Ba2F2NiTe2 [P-4m2] | DFT-r2SCAN | principal EFG component Vzz at the Ba site 2.95 ×10²¹ V/m² | EFG asymmetry (Ba) 0.68 | Ba quadrupolar coupling magnitude 16.8 MHz | highest Ba NQR frequency 9.02 MHz | principal EFG component Vzz at the Ni site -4.44 ×10²¹ V/m² | EFG asymmetry (Ni) 0.00
KLiPaS3 [Cmcm] | DFT-r2SCAN | principal EFG component Vzz at the K site -0.31 ×10²¹ V/m² | EFG asymmetry (K) 0.83 | K quadrupolar coupling magnitude 0.451 MHz | highest K NQR frequency 0.250 MHz | principal EFG component Vzz at the Li site -0.049 ×10²¹ V/m² | EFG asymmetry (Li) 0.78
ClHIK [Pm] | r2SCAN+rVV10 | principal EFG component Vzz at the Cl site 24.4 ×10²¹ V/m² | EFG asymmetry (Cl) 0.08 | Cl quadrupolar coupling magnitude 48.3 MHz | highest Cl NQR frequency 24.2 MHz
RbPuO4 [P21/c] | r2SCAN+U | principal EFG component Vzz at the Rb site -2.80 ×10²¹ V/m² | EFG asymmetry (Rb) 0.84 | Rb quadrupolar coupling magnitude 9.02 MHz | highest Rb NQR frequency 5.02 MHz
CuGeY2 [P21/m] | DFT-r2SCAN | principal EFG component Vzz at the Cu site 7.88 ×10²¹ V/m² | EFG asymmetry (Cu) 0.27 | Cu quadrupolar coupling magnitude 41.9 MHz | highest Cu NQR frequency 21.2 MHz | principal EFG component Vzz at the Ge site -0.67 ×10²¹ V/m² | EFG asymmetry (Ge) 0.13
P3PuTh2 [Immm] | DFT-r2SCAN | principal EFG component Vzz at the Th site -0.63 ×10²¹ V/m² | EFG asymmetry (Th) 0.47 | Th quadrupolar coupling magnitude 47.3 MHz | highest Th NQR frequency 13.6 MHz
C7H5ClN2O3 [P21/c] | r2SCAN+rVV10 | principal EFG component Vzz at the Cl site 37.3 ×10²¹ V/m² | EFG asymmetry (Cl) 0.28 | Cl quadrupolar coupling magnitude 73.6 MHz | highest Cl NQR frequency 37.3 MHz
C4HgO12Zn3 [R32] | DFT-r2SCAN | principal EFG component Vzz at the Zn site -0.99 ×10²¹ V/m² | EFG asymmetry (Zn) 0.27 | Zn quadrupolar coupling magnitude 2.92 MHz | highest Zn NQR frequency 0.863 MHz
AlWZr [Imma] | DFT-r2SCAN | principal EFG component Vzz at the Zr site -3.44 ×10²¹ V/m² | EFG asymmetry (Zr) 0.06 | Zr quadrupolar coupling magnitude 14.7 MHz | highest Zr NQR frequency 4.39 MHz | principal EFG component Vzz at the W site 8.96 ×10²¹ V/m² | EFG asymmetry (W) 0.83
CsFeVF6 [Imma] | r2SCAN+U | principal EFG component Vzz at the Cs site -0.63 ×10²¹ V/m² | EFG asymmetry (Cs) 0.38 | Cs quadrupolar coupling magnitude 0.052 MHz | highest Cs NQR frequency 0.011 MHz | principal EFG component Vzz at the Fe site 16.8 ×10²¹ V/m² | EFG asymmetry (Fe) 0.27
Li3Sc2VO6 [P-1] | r2SCAN+U | principal EFG component Vzz at the Sc site 1.82 ×10²¹ V/m² | EFG asymmetry (Sc) 0.34 | Sc quadrupolar coupling magnitude 9.67 MHz | highest Sc NQR frequency 2.05 MHz | principal EFG component Vzz at the V site -6.75 ×10²¹ V/m² | EFG asymmetry (V) 0.26
Ti6CoSn2 [P-62m] | DFT-r2SCAN | principal EFG component Vzz at the Co site 9.02 ×10²¹ V/m² | EFG asymmetry (Co) 0.04 | Co quadrupolar coupling magnitude 91.6 MHz | highest Co NQR frequency 19.6 MHz | principal EFG component Vzz at the Sn site 18.5 ×10²¹ V/m² | EFG asymmetry (Sn) 0.02
YSc2MgPt4 [R-3m] | DFT-r2SCAN | principal EFG component Vzz at the Y site -2.07 ×10²¹ V/m² | EFG asymmetry (Y) 0.00 | principal EFG component Vzz at the Sc site 2.98 ×10²¹ V/m² | EFG asymmetry (Sc) 0.00 | Sc quadrupolar coupling magnitude 15.8 MHz | highest Sc NQR frequency 3.39 MHz
Fe2Zn [Cmcm] | DFT-r2SCAN | principal EFG component Vzz at the Zn site -1.81 ×10²¹ V/m² | EFG asymmetry (Zn) 0.11 | Zn quadrupolar coupling magnitude 5.34 MHz | highest Zn NQR frequency 1.60 MHz
LiRbS4Tb2 [Cmcm] | DFT-r2SCAN | principal EFG component Vzz at the Rb site -1.87 ×10²¹ V/m² | EFG asymmetry (Rb) 0.28 | Rb quadrupolar coupling magnitude 6.04 MHz | highest Rb NQR frequency 3.06 MHz | principal EFG component Vzz at the Li site -0.077 ×10²¹ V/m² | EFG asymmetry (Li) 0.18
BiK4La3S8 [R-3m] | r2SCAN+rVV10 | principal EFG component Vzz at the La site 5.94 ×10²¹ V/m² | EFG asymmetry (La) 0.03 | La quadrupolar coupling magnitude 29.6 MHz | highest La NQR frequency 6.33 MHz | principal EFG component Vzz at the Bi site -4.45 ×10²¹ V/m² | EFG asymmetry (Bi) 0.00
C4Cd3O12Pb [R32] | DFT-r2SCAN | principal EFG component Vzz at the Pb site -8.20 ×10²¹ V/m² | EFG asymmetry (Pb) 0.00 | principal EFG component Vzz at the Cd site -1.83 ×10²¹ V/m² | EFG asymmetry (Cd) 0.32
InLaS2 [R3m] | r2SCAN+rVV10 | principal EFG component Vzz at the La site 6.57 ×10²¹ V/m² | EFG asymmetry (La) 0.00 | La quadrupolar coupling magnitude 32.7 MHz | highest La NQR frequency 7.02 MHz | principal EFG component Vzz at the In site -3.51 ×10²¹ V/m² | EFG asymmetry (In) 0.00
Ag6InGa [R-3] | DFT-r2SCAN | principal EFG component Vzz at the Ga site 8.46 ×10²¹ V/m² | EFG asymmetry (Ga) 0.01 | Ga quadrupolar coupling magnitude 35.0 MHz | highest Ga NQR frequency 17.5 MHz
PPtSc [P-62m] | DFT-r2SCAN | principal EFG component Vzz at the Sc site -1.82 ×10²¹ V/m² | EFG asymmetry (Sc) 0.87 | Sc quadrupolar coupling magnitude 9.66 MHz | highest Sc NQR frequency 1.90 MHz
BaGe4Sr2 [Immm] | DFT-r2SCAN | principal EFG component Vzz at the Ba site 3.75 ×10²¹ V/m² | EFG asymmetry (Ba) 0.80 | Ba quadrupolar coupling magnitude 21.4 MHz | highest Ba NQR frequency 11.8 MHz | principal EFG component Vzz at the Sr site 1.61 ×10²¹ V/m² | EFG asymmetry (Sr) 0.18
Cu2F8Ge [C2/m] | r2SCAN+U+rVV10 | principal EFG component Vzz at the Cu site -20.4 ×10²¹ V/m² | EFG asymmetry (Cu) 0.88 | Cu quadrupolar coupling magnitude 108 MHz | highest Cu NQR frequency 60.7 MHz | principal EFG component Vzz at the Ge site 3.51 ×10²¹ V/m² | EFG asymmetry (Ge) 0.94
Al8Pd4Sr [I4/mmm] | DFT-r2SCAN | principal EFG component Vzz at the Sr site 2.38 ×10²¹ V/m² | EFG asymmetry (Sr) 0.00 | Sr quadrupolar coupling magnitude 17.6 MHz | highest Sr NQR frequency 2.93 MHz | principal EFG component Vzz at the Pd site -5.33 ×10²¹ V/m² | EFG asymmetry (Pd) 0.20
Al3Ge2Hf3Ni [P-62m] | DFT-r2SCAN | principal EFG component Vzz at the Ge site -5.08 ×10²¹ V/m² | EFG asymmetry (Ge) 0.00 | Ge quadrupolar coupling magnitude 24.1 MHz | highest Ge NQR frequency 4.01 MHz
O11P2SrTa2 [R-3m] | DFT-r2SCAN | principal EFG component Vzz at the Sr site -3.52 ×10²¹ V/m² | EFG asymmetry (Sr) 0.00 | Sr quadrupolar coupling magnitude 25.9 MHz | highest Sr NQR frequency 4.32 MHz | principal EFG component Vzz at the Ta site -8.74 ×10²¹ V/m² | EFG asymmetry (Ta) 0.00
Y2Ir4GaGe3 [P-4m2] | DFT-r2SCAN | principal EFG component Vzz at the Y site 3.08 ×10²¹ V/m² | EFG asymmetry (Y) 0.20 | principal EFG component Vzz at the Ga site -2.63 ×10²¹ V/m² | EFG asymmetry (Ga) 0.00 | Ga quadrupolar coupling magnitude 10.9 MHz | highest Ga NQR frequency 5.45 MHz
Cr2Li3MnSe6 [C2/m] | DFT-r2SCAN | principal EFG component Vzz at the Mn site 0.66 ×10²¹ V/m² | EFG asymmetry (Mn) 0.29 | Mn quadrupolar coupling magnitude 5.30 MHz | highest Mn NQR frequency 1.56 MHz | principal EFG component Vzz at the Cr site 0.57 ×10²¹ V/m² | EFG asymmetry (Cr) 0.33
K2LiVF6 [Fm-3m] | r2SCAN+U | principal EFG component Vzz at the K site 0.143 ×10²¹ V/m² | EFG asymmetry (K) 0.00 | K quadrupolar coupling magnitude 0.209 MHz | highest K NQR frequency 0.104 MHz | principal EFG component Vzz at the Li site 0.00 ×10²¹ V/m² | principal EFG component Vzz at the V site 8.51 ×10²¹ V/m²
BiBrO3Se [P212121] | DFT-r2SCAN | principal EFG component Vzz at the Bi site -19.4 ×10²¹ V/m² | EFG asymmetry (Bi) 0.42 | Bi quadrupolar coupling magnitude 198 MHz | highest Bi NQR frequency 32.5 MHz | principal EFG component Vzz at the Se site -35.4 ×10²¹ V/m² | EFG asymmetry (Se) 0.07
AsAuMnO [P4/nmm] | DFT-r2SCAN | principal EFG component Vzz at the Mn site 6.22 ×10²¹ V/m² | EFG asymmetry (Mn) 0.00 | Mn quadrupolar coupling magnitude 49.6 MHz | highest Mn NQR frequency 14.9 MHz | principal EFG component Vzz at the As site -4.22 ×10²¹ V/m² | EFG asymmetry (As) 0.00
Cs2F4NpO2 [C2/m] | r2SCAN+U | principal EFG component Vzz at the Cs site -2.00 ×10²¹ V/m² | EFG asymmetry (Cs) 0.70 | Cs quadrupolar coupling magnitude 0.166 MHz | highest Cs NQR frequency 0.034 MHz | principal EFG component Vzz at the O site 3.18 ×10²¹ V/m² | EFG asymmetry (O) 0.02
Al2MgRu2 [P4/mbm] | DFT-r2SCAN | principal EFG component Vzz at the Mg site 0.69 ×10²¹ V/m² | EFG asymmetry (Mg) 0.00 | Mg quadrupolar coupling magnitude 3.34 MHz | highest Mg NQR frequency 1.00 MHz | principal EFG component Vzz at the Ru site -6.92 ×10²¹ V/m² | EFG asymmetry (Ru) 0.01